DFT results

melt-quenched amorphous Fe₆₁Ga₁₅P₂₄; r2SCAN meta-GGA (remark: a learned potential made the glass); density: 6.997 g/cm³; mean coordination: 11.5; mean bond length: 2.575 Å; formation energy: -0.123 eV/atom
amorphous Ta80Nb13Ti7 oxide; r²SCAN+rVV10 (remark: a learned potential made the glass); density: 6.804 g/cm³; Young's modulus: 87.1 GPa; mean coordination of the cations: 5.58; mean bond length: 1.952 Å; formation energy: -3.01 eV/atom
glassy 58.6HfO₂·14.9Al₂O₃·26.4TiO₂; r²SCAN+rVV10 (remark: a learned potential made the glass); density: 6.795 g/cm³; Young's modulus: 136 GPa; mean coordination of the cations: 5.71; mean bond length: 2.007 Å; formation energy: -3.50 eV/atom
glassy As₃₉Sb₂₄Se₃₇; r²SCAN+rVV10 (remark: a learned potential made the glass); density: 5.084 g/cm³; Young's modulus: 21.6 GPa; mean coordination: 2.69; mean bond length: 2.577 Å; formation energy: -0.0255 eV/atom
melt-quenched amorphous Zr₆₂Ni₂₁Cu₁₇; r2SCAN meta-GGA (remark: a learned potential made the glass); density: 7.177 g/cm³; mean coordination: 12.3; mean bond length: 2.975 Å; formation energy: -0.134 eV/atom
amorphous Si54Mg19Al15Zn12 oxide; r²SCAN+rVV10 (remark: a learned potential made the glass); density: 2.894 g/cm³; Young's modulus: 84.0 GPa; mean coordination of the cations: 4.17; mean bond length: 1.778 Å; formation energy: -2.87 eV/atom
glassy Si₀.₆B₀.₄O₀.₇₂N₀.₇₂; r²SCAN+rVV10 (remark: a learned potential made the glass); density: 2.412 g/cm³; Young's modulus: 120 GPa; mean coordination of the cations: 3.56; mean bond length: 1.602 Å; formation energy: -1.79 eV/atom
amorphous Al52La28Hf20 oxynitride with 35% N; r²SCAN+rVV10 (remark: a learned potential made the glass); density: 5.754 g/cm³; Young's modulus: 135 GPa; mean coordination of the cations: 5.22; mean bond length: 2.156 Å; formation energy: -2.76 eV/atom
glassy Ga₁₃Ge₅As₁₃Te₆₉; r²SCAN+rVV10 (remark: a learned potential made the glass); density: 5.400 g/cm³; Young's modulus: 20.7 GPa; mean coordination: 2.71; mean bond length: 2.687 Å; formation energy: -0.0277 eV/atom
glassy 81SiO₂·11.9B₂O₃·7.1P₂O₅; r²SCAN+rVV10 (remark: a learned potential made the glass); density: 2.218 g/cm³; Young's modulus: 62.6 GPa; mean coordination of the cations: 3.83; mean bond length: 1.572 Å; formation energy: -2.79 eV/atom
glassy 62.6Nb₂O₅·37.4SiO₂; r²SCAN+rVV10 (remark: a learned potential made the glass); density: 3.746 g/cm³; Young's modulus: 67.7 GPa; mean coordination of the cations: 5.15; mean bond length: 1.888 Å; formation energy: -2.86 eV/atom
glassy 70.9Al₂O₃·15.4SiO₂·13.7HfO₂; r²SCAN+rVV10 (remark: a learned potential made the glass); density: 3.768 g/cm³; Young's modulus: 155 GPa; mean coordination of the cations: 4.74; mean bond length: 1.832 Å; formation energy: -3.24 eV/atom